Computed values

CdCu3O4 (space group P3m1, no. 156), neutral O vacancy (V(O)) (site 3 of 4), 32-atom cell, from the pure elements | r2SCAN | defect formation energy 1.75 eV